Simulation summary

r2SCAN+U predicts that lithium manganese phosphate (Cmcm, #63) has a rms displacement at 298 K (P, a) of 0.065 Å, a rms displacement at 298 K (P, b) of 0.065 Å, a rms displacement at 298 K (P, c) of 0.071 Å, a rms displacement at 298 K (O, a) of 0.089 Å, a rms displacement at 298 K (O, b) of 0.085 Å and a rms displacement at 298 K (O, c) of 0.086 Å.

DFT (r2SCAN) predicts that AgCrF₂Te (P4/mmm, #123) has a rms displacement at 298 K (F, c) of 0.140 Å and a rms displacement at 298 K (F, perpendicular to c) of 0.114 Å.

DFT (r2SCAN) gives barium tetraphosphate (P1̄, #2) a rms displacement at 298 K (O, a) of 0.126 Å, a rms displacement at 298 K (O, b) of 0.117 Å and a rms displacement at 298 K (O, c) of 0.128 Å.

DFT (r2SCAN) predicts that GeO₆Ta₂ (Cc, #9) has a rms displacement at 298 K (Ge, a) of 0.079 Å, a rms displacement at 298 K (Ge, b) of 0.076 Å, a rms displacement at 298 K (Ge, c) of 0.098 Å, a rms displacement at 298 K (Ta, a) of 0.060 Å, a rms displacement at 298 K (Ta, b) of 0.060 Å and a rms displacement at 298 K (Ta, c) of 0.057 Å.